Calculated properties

According to HSE06, La6TeO12 (space group #148) has a calculated bandgap of 4.58 eV.

According to r2SCAN+rVV10, MnIn17Ga18As35Te (space group #6) has a G of 35 GPa and a Young's modulus (Y) of 89 GPa.

According to rev-vdW-DF2, the silver telluride AgTe (space group #59) has a magnetization M of 0.00 μB per atom.

According to r2SCAN+rVV10, Fe2TeO6 (space group P42/mnm) has a density ρ of 5.80 g/cm³, an energy relative to competing phases of -72 meV/atom and a crystal binding energy relative to isolated atoms of 4.76 eV atom⁻¹.

At the r2SCAN level, BaCePd2 (space group Pmmn) shows a ⟨γ⟩_Wulff of 0.43 J m⁻², a proportion of the equilibrium particle surface occupied by the dominant facet type of 54 %, a flatness of the minimum-surface-energy crystal shape of 2.54, a crystal elongation from the Wulff construction of 1.08, a sphericity Ψ of the equilibrium particle shape of 0.76 and an E_form (5 nm NP) of -0.544 eV atom⁻¹.

At the r2SCAN+U level, a (10-1) slab of copper molybdenum oxide CuMo2O7 (space group #2) (on: anion) shows a ΔE_H* (anion site) of -0.81 eV.

At the r2SCAN level, a (120) slab of Lu7AgGe4O20 (space group #1) (remark: may be polar) shows a surface energy per unit area of 1.11 J m⁻².

According to G₀W₀@r2SCAN, cubic BaSnO3 has a calculated difference between the direct and fundamental G0W0 band gaps without excitonic effects of 0.46 eV.

According to r2SCAN, a (116) slab of Mn-Ni-Ga compound Mn2Ni3Ga (space group #139) has a surface energy per unit area of 1.76 J m⁻².

According to r2SCAN, the cerium thorium oxide CeTh3O8 (space group #166) has a density ρ of 9.30 g/cm³, an energy relative to competing phases of 4 meV/atom and a crystal binding energy relative to isolated atoms of 7.78 eV atom⁻¹.

At the r2SCAN level, a (111) slab of Co-Ni compound Co2Ni3 (space group #213) (slab: large) shows a DFT-r2SCAN H2O adsorption energy of -0.65 eV, a DFT-r2SCAN NH3 adsorption energy of -1.05 eV and an adsorption energy of H2O relative to that of NH3 at the r²SCAN level of 0.40 eV.

At the r2SCAN level, the tungsten aluminum silicide WAlSi (space group #43) shows a formation energy of -0.23 eV atom⁻¹.

At the the study of a molecule's splitting in DFT (r2SCAN, on a path from the gas that only a learned potential relaxed) level, a (111) slab of Ba2Sr3CaSi2O10 (space group #63) (remark: on (111)) shows a r2SCAN H2(g) dissociative chemisorption barrier of 0 eV.

At the HSE06 level, Y3SbO6 (space group #199) shows a magnetization M of 0.00 μB per atom.

At the r2SCAN+U level, the rubidium chromium oxide Rb2CrO4 (space group #62) shows a density ρ of 3.68 g/cm³ and an energy relative to competing phases of -183 meV/atom. As measured, it has a density of 3.518 g/cm³ (298 K).

According to r2SCAN+D4, ZnMo6S14Cl10 (space group R3m) has a formation energy of -0.91 eV atom⁻¹.

At the r2SCAN+rVV10, against HSE06's band edges level, As on Se's site in SnGe3(SeO3)8 (space group P-1) shows an ionization energy of the deepest defect level, measured from the nearer band edge of 2.78 eV and an acceptor transition level relative to the valence band maximum of 2.78 eV.

According to r2SCAN, the molybdenum oxide MoO3 (space group #9) has a formation energy of -2.05 eV atom⁻¹. Experimentally, MoO3 (phase not stated) has a formation enthalpy of -745.6 kJ/mol (298 K, nonstoichiometric compound).

At the r2SCAN level, HoScRe3Os (space group R3m) (remark: 4f moments left out) shows a magnetization M of 0.00 μB per atom.

At the r2SCAN+rVV10 level, a (0001) slab of strontium magnesium copper arsenide Sr2Mg2CuAs3 (space group #194) shows a surface energy per unit area of 0.82 J m⁻².

According to r2SCAN, Sc8Mg4Hf4As15Te (space group #99) has a formation energy of -1.24 eV atom⁻¹.

At the PBEsol level, Ti6GaC5Sb (space group #156) (face: (0 1 5)) shows a ⟨γ⟩_Wulff of 0.97 J m⁻², a proportion of the equilibrium particle surface occupied by the dominant facet type of 58 %, a flatness of the minimum-surface-energy crystal shape of 3.41, a crystal elongation from the Wulff construction of 1, a sphericity Ψ of the equilibrium particle shape of 0.68 and an E_form (5 nm NP) of -0.670 eV atom⁻¹.

According to r2SCAN, the (02-21) surface of HfNi3Cu2 (space group R3m) (no spin) has a surface energy per unit area of 2.31 J m⁻².

According to HSEsol, Ca4Bi9CdSbO30 (space group #143) has a calculated E_g^SOC of 2.72 eV, a density ρ of 7.24 g/cm³ and an energy relative to competing phases of 48 meV/atom.

At the r2SCAN+rVV10 level, Li2BiSbSe4 (space group #166) shows a G of 27 GPa and a Young's modulus (Y) of 66 GPa.

At the r2SCAN level, NiCoO2 (space group C2/m) shows a site magnetic moment (max.) of 0.79 μB and a saturation magnetic polarisation J_s of 0.00 T.

At the r2SCAN, from the Fermi surface level, the Hf-Ni compound HfNi (space group #62) shows an average plasma frequency ω_p of 2.84 eV.

At the r2SCAN level, Ba3O(O2)2 (space group #107) shows a density ρ of 5.58 g/cm³, an energy relative to competing phases of 20 meV/atom and a crystal binding energy relative to isolated atoms of 4.77 eV atom⁻¹.

At the HSE06 level, the hafnium tin oxide HfSnO3 (space group #14) shows a formation energy of -2.65 eV atom⁻¹.

According to r2SCAN, a (010) slab of vanadium tungsten oxide V2W3O12 (space group #35) has a DFT-r2SCAN CO adsorption energy of -0.56 eV.

According to r2SCAN+rVV10, Hg2SO4 (space group #13) has an E_ST(h⁺) of 0.10 eV and a position of the hole polaron level relative to the valence band edge of 1.69 eV.

At the r2SCAN level, the (001) surface of Sr2Gd5As5O2 (space group I4/mmm) shows a surface energy per unit area of 0.55 J m⁻².